With r²SCAN, we obtain for a V_Al^{×} center in Al3AgAs2Te2 [P-4m2] a change in net magnetic moment per vacancy of 0.00 Bohr magnetons.